Computed values

At the r²SCAN level, NbSi2 (P6222) (C40 structure, in tension along [2-1-10], other stresses relaxed) shows a lowest phonon frequency (over a small supercell's wavevectors without the translations, negative if imaginary, at 15% tensile strain) of 1.75 THz.

According to r2SCAN+rVV10, the band of the Al-O stretch of OH bonded to two Al (one mode per cell) at the reacting site before the step O-HfCl3* + H2O → O-HfCl2(OH)* + HCl (earlier: HfCl4 binds at O-H and loses Cl as HCl) on hydroxylated α-Al2O3(0001) with a bridging OH density of 15.3 nm⁻² (lateral cell size 1.4 nm²) (remark: not checked against measurements; less sure, as it couples to atoms that were held) has an infrared intensity (per cell, field normal to the surface) of 6.5 km/mol.

At the r2SCAN on HSE06 geometries level, Hg on Hf's site in monoclinic HfO2 (P21/c) (charge -1, spin 1/2, about C1 symmetry) shows a net spin on all the Hf atoms of -0.01 electrons, a net spin on all the Hg atoms of 0.20 electrons and a net spin on all the O atoms of 0.81 electrons.

According to HSE06 on r2SCAN+rVV10 geometries, tetragonal (P42/nmc) ZrO2 co-doped with 3.12 at.% Ge and 3.12 at.% Ce (cation basis) (0 GPa, Zr30GeCeO64 quasirandom supercell, single configuration) (remark: the same calculation in r2SCAN+rVV10 missed its lab check) has an energy relative to the polar Pca21 phase of -4.0 meV per formula unit.

According to r2SCAN+rVV10, the reaction GaCl3(g) → GaCl2* + Cl* (dissociative adsorption) at two atoms of one trimer (bare As and bare As) on (2×2) reconstruction of clean GaAs(111)B (1.66 nm² slab cell) has a Ga-As distance at the transition state (a bond that the reaction forms) of 2.90 Å, a Cl-As distance at the transition state (a bond that the reaction forms) of 2.57 Å, a Ga-Cl distance at the transition state (a bond that the reaction breaks) of 2.99 Å and a lower bound on the transition state's imaginary frequency of 110 cm-1.

According to transition-state theory with Eckart tunneling on ωB97M-V//ωB97X-D3(BJ), the oxidative addition reaction Pt(CH2CHCH2)2 + H2O → PtH(CH2CHCH2)2(OH) in the gas phase (remark: this method missed its lab check on rates; part of the path wasn't followed, so the barrier may be higher; may be far slower at low pressure) has a log10 of the rate constant in cm³ molecule⁻¹ s⁻¹ (100 °C, high-pressure limit) of -40.8, a log10 of the rate constant in cm³ molecule⁻¹ s⁻¹ (200 °C, high-pressure limit) of -34.8, a log10 of the rate constant in cm³ molecule⁻¹ s⁻¹ (300 °C, high-pressure limit) of -30.9 and a log10 of the rate constant in cm³ molecule⁻¹ s⁻¹ (400 °C, high-pressure limit) of -28.1.

According to RPBE//rev-vdW-DF2, OH adsorbed on Ir(211) precovered with 1.6 (EtCp) per nm² (1.82 nm² cell) (remark: the same calculation in rev-vdW-DF2 missed its lab check on clean surfaces; the clean surface's cell may differ in width) has a change in adsorption energy from the clean surface (positive if weaker) of 0.10 eV.

At the PBEsol on r2SCAN geometries level, dissolved Ag in MoP (P-6m2) (rich limits set by the pure elements or spontaneous vacancies, ignoring other compounds) (remark: not checked against measurements) shows an equilibrium activation energy of diffusion as an interstitial, from its most stable site (Mo-rich) of 5.66 eV and an equilibrium activation energy of diffusion as an interstitial, from its most stable site (P-rich) of 6.37 eV.